## H-passivated Si(111) surface with one H bonded to each top-layer Si, band of the antisymmetric deformation of CH3 bonded to Si (6 modes per cell) at the reacting site after the step Si-H* + SiMe3(NMe2) → Si-SiMe3* + HNMe2, 1.2 nm² cell
DFT-PBEsol results
remark: not checked against measurements; the product may have lower forms; rough, from few k-points
infrared intensity (per cell, summed over both in-plane directions): 47 km/mol

## a-SiO2 surface at a coverage of 4.1 OH/nm², band of the C-C stretch of CH3 bonded to C (mixed with the wag of CH2 bonded to C and Si; one mode per cell) at the reacting site after the step O-H* + Si(nPr)Cl3 → O-Si(nPr)Cl2* + HCl, 1.5 nm² cell
DFT-PBEsol results
remark: not checked against measurements; one small patch, and a learned potential made the glass; the product may have lower forms; rough, from few k-points
infrared intensity (per cell, summed over both in-plane directions): 8.8 km/mol